Computed values

1. Cr$_5$Ir (space group P4/mmm, tetragonal): r²SCAN+rVV10 (remark: doubtful) density of states within about 0.4 eV of the Fermi energy 0.654 states/eV per atom, spin polarization near the Fermi level 76.29 %, maximum local spin moment 2.623 Bohr magnetons
2. Ti$_2$W$_2$N$_3$ (space group I4/mmm, tetragonal), P on the N site (next to 4 Ti and 2 W), 1 of 15 replaced: optPBE-vdW density of states within about 0.4 eV of the Fermi energy 0.394 states/eV per atom
3. WAlC2 (space group P3m1): MS2 density of states within about 0.4 eV of the Fermi energy 0.371 states/eV per atom
4. Rb$_2$LiCdF$_6$ (space group Fm$\bar{3}$m, cubic), neutral Li-on-Cd antisite, 40-atom simulation cell: r2SCAN (remark: doubtful: the average over energy may be far from the value at the Fermi level itself, and can even change the other way) density of states within about 0.4 eV of the Fermi energy 0.894 states/eV per atom
5. Ba$_2$Zn$_4$InGe$_3$ (space group P$\bar{4}$m2, tetragonal), Si on the In site, 1 of 4 replaced: HSE03 density of states within about 0.4 eV of the Fermi energy 0.243 states/eV per atom
6. 4Hc-tantalum(IV) selenide, Sc on the Ta site (site 1 of 2), 1 of 12 replaced: rVV10 density of states within about 0.4 eV of the Fermi energy 0.659 states/eV per atom
7. InAu$_2$Sb (space group P$\bar{6}$m2, hexagonal): PBEsol density of states within about 0.4 eV of the Fermi energy 0.355 states/eV per atom
8. V$_5$MoFe$_2$ (space group I4/mmm, tetragonal): r²SCAN+rVV10 density of states within about 0.4 eV of the Fermi energy 0.648 states/eV per atom
9. In2SnBi2 (space group C2/m), Al substituting for Sn, 25% Al: BEEF-vdW (remark: doubtful) density of states within about 0.4 eV of the Fermi energy 0.467 states/eV per atom
10. La$_3$Ga$_3$Al (space group P$\bar{1}$, triclinic), neutral Al-on-Ga antisite (next to 1 Al and 1 Ga), 28-atom simulation cell: PBEsol density of states within about 0.4 eV of the Fermi energy 0.645 states/eV per atom
11. NaPb$_4$B$_3$N$_6$ (space group Im$\bar{3}$m, cubic): HSE06 density of states within about 0.4 eV of the Fermi energy 0.051 states/eV per atom, isotropic shear modulus μ (Hill approximation) 39.15 GPa, VRH-averaged elastic modulus E 101.1 GPa, elastic stiffness c11 135.9 GPa, elastic stiffness c12 53.04 GPa, elastic stiffness c44 37.71 GPa
12. MgMo$_4$Ir$_5$ (space group P4/mmm, tetragonal), neutral Ir vacancy defect (site 3 of 3), 40-atom simulation cell: TM density of states within about 0.4 eV of the Fermi energy 0.674 states/eV per atom
13. Ba$_2$IrO$_4$ (space group I4/mmm, tetragonal): r2SCAN density of states within about 0.4 eV of the Fermi energy 0.456 states/eV per atom
14. Ti$_2$CoCu$_3$Al$_2$ (space group Pm, monoclinic), neutral Co-on-Cu antisite (next to 3 Al, 2 Co, 2 Cu and 2 Ti), 32-atom simulation cell: r²SCAN+rVV10 density of states within about 0.4 eV of the Fermi energy 0.660 states/eV per atom
15. La$_3$Se$_2$S (space group P$\bar{3}$m1, trigonal): r2SCAN density of states within about 0.4 eV of the Fermi energy 0.584 states/eV per atom
16. IrCo$_2$Ni (space group P4/mmm, tetragonal), Mn on the Co site, x_Mn = 25%: PBEsol density of states within about 0.4 eV of the Fermi energy 1.309 states/eV per atom, spin polarization near the Fermi level 0.34 %, cell spin magnetic moment 7.865 Bohr magnetons, maximum local spin moment 2.452 Bohr magnetons
17. ZrTaMo$_2$S$_8$ (space group P$\bar{6}$m2, hexagonal), As on the S site (site 1 of 4), 1 of 32 replaced: MS0 density of states within about 0.4 eV of the Fermi energy 0.288 states/eV per atom
18. Mg$_3$La$_4$ (space group Cmmm, orthorhombic), neutral La vacancy defect (14-fold site), 28-atom simulation cell: rMS-RPBEl density of states within about 0.4 eV of the Fermi energy 1.298 states/eV per atom
19. Co8NiAg (space group P3m1): r²SCAN+rVV10 density of states within about 0.4 eV of the Fermi energy 0.678 states/eV per atom, spin polarization near the Fermi level -61.34 %, maximum local spin moment 1.929 Bohr magnetons
20. HfZr$_5$TiN$_7$ (space group Cm, monoclinic), Cl on the N site (site 2 of 7), 1 of 21 replaced: HSE06 density of states within about 0.4 eV of the Fermi energy 0.298 states/eV per atom
21. VCo$_2$Si$_3$ (space group R3m, rhombohedral), Ir on the Co site (next to 5 Si and 3 V), 1 of 8 replaced: v2-sregTM density of states within about 0.4 eV of the Fermi energy 0.508 states/eV per atom
22. Cu$_4$TeSe$_5$ (space group Pmmn, orthorhombic), I on the Se site (next to 4 Cu), 1 of 20 replaced: PBEsol density of states within about 0.4 eV of the Fermi energy 0.554 states/eV per atom
23. VPd$_3$ (space group Pm$\bar{3}$m, cubic), Sn on the Pd site, 1 of 24 replaced: HSE03 (remark: not the ground state) density of states within about 0.4 eV of the Fermi energy 0.295 states/eV per atom, spin polarization near the Fermi level 28.64 %, maximum local spin moment 2.051 Bohr magnetons
24. Fe$_2$Pt$_3$Ni$_3$ (space group I4$_1$22, tetragonal), neutral Fe vacancy defect, 32-atom simulation cell: PBEsol density of states within about 0.4 eV of the Fermi energy 0.894 states/eV per atom, spin polarization near the Fermi level -41.38 %, cell spin magnetic moment 34.31 Bohr magnetons, maximum local spin moment 3.103 Bohr magnetons
25. Rh2ZnB (space group #11), neutral B-site vacancy, periodic cell with 32 atoms: HSE06 density of states within about 0.4 eV of the Fermi energy 0.306 states/eV per atom
26. Sr3Au4Cu2 (space group C2/m): r²SCAN+rVV10 density of states within about 0.4 eV of the Fermi energy 0.369 states/eV per atom
27. Ir$_3$Rh$_2$ (space group I4/mmm, tetragonal): PBEsol density of states within about 0.4 eV of the Fermi energy 1.093 states/eV per atom
28. ScGe2 (space group Fddd): r2SCAN density of states within about 0.4 eV of the Fermi energy 0.397 states/eV per atom
29. Ba$_2$PtCuSb$_2$ (space group P$\bar{6}$m2, hexagonal): r²SCAN+rVV10+SOC (remark: doubtful) density of states within about 0.4 eV of the Fermi energy 0.359 states/eV per atom
30. Ca$_2$PtZn$_3$Ga$_4$ (space group P$\bar{4}$m2, tetragonal), neutral Pt-on-Ga antisite (site 2 of 3), 30-atom simulation cell: HISS density of states within about 0.4 eV of the Fermi energy 0.346 states/eV per atom
31. Ti$_5$Ru$_4$Ga (space group P4/mmm, tetragonal), neutral Ru vacancy defect (site 2 of 2), 40-atom simulation cell: PBEsol density of states within about 0.4 eV of the Fermi energy 0.508 states/eV per atom
32. TiAu$_2$Cu (space group P4/mmm, tetragonal): BEEF-vdW density of states within about 0.4 eV of the Fermi energy 0.654 states/eV per atom, spin polarization near the Fermi level 11.36 %, maximum local spin moment 0.612 Bohr magnetons